First-principles data

Within r²SCAN, hexagonal ReGdH9 (space group P6_3/mmc) is found to have a Gd 5d PDOS per atom integrated over occupied states of 1.8, an occupied Gd 5d band center relative to the valence band maximum of -5.36 eV, a Gd 4f PDOS per atom integrated over occupied states of 7.1, an occupied Gd 4f band center relative to the valence band maximum of -6.43 eV, a Re 5d PDOS per atom integrated over occupied states of 6.1 and an occupied Re 5d band center relative to the valence band maximum of -5.49 eV.

cubic InHfCu2 (space group Fm-3m) was studied in r²SCAN, where its Cu 3d PDOS per atom integrated over occupied states equals 9.7, its DOS-weighted average of E − EF over occupied Cu 3d states equals -3.93 eV, its Hf 5d PDOS per atom integrated over occupied states equals 3.4, its DOS-weighted average of E − EF over occupied Hf 5d states equals -2.93 eV, its In 5s PDOS per atom integrated over occupied states equals 1.1 and its DOS-weighted average of E − EF over occupied In 5s states equals -7.24 eV.

triclinic AgPSe4 (space group P-1) was studied in r²SCAN+rVV10, where its Ag 4d PDOS per atom integrated over occupied states equals 9.5, its occupied Ag 4d band center relative to the valence band maximum equals -4.75 eV, its P 3p PDOS per atom integrated over occupied states equals 2.9, its Se 4p PDOS per atom integrated over occupied states equals 4.4 and its occupied Se 4p band center relative to the valence band maximum equals -2.47 eV.

La2Au4ZnGe3 (space group P-4m2) was studied in r²SCAN, where its Zn 3d PDOS per atom integrated over occupied states equals 10, its DOS-weighted average of E − EF over occupied Zn 3d states equals -7.56 eV, its Ge 4s PDOS per atom integrated over occupied states equals 1.5, its DOS-weighted average of E − EF over occupied Ge 4s states equals -8.91 eV, its Ge 4p PDOS per atom integrated over occupied states equals 3.1 and its DOS-weighted average of E − EF over occupied Ge 4p states equals -3.39 eV.